DFT results

compound, system, functional, remark, core-level Hf 4f7/2 binding-energy shift (relative to the substrate's own line) [eV], initial-state part of the Hf 4f7/2 shift (relative to the substrate's own line) [eV], final-state (screening) part of the Hf 4f7/2 shift (relative to the substrate's own line) [eV]
bare monoclinic HfO2(001), "surface Hf atom (bonded to 6 O; 0.8 Å below the adsorbate-free surface's top heavy atom) beside intact adsorbed C2H4, coverage 0.95 per nm²", r2SCAN ΔSCF on r2SCAN+rVV10 geometries, "its lab check passed, but had no case like this; the surface is metastable, as it has a lower form; a bond of the surface opens; less sure for a transition metal in a compound", 0.05, -0.10, 0.15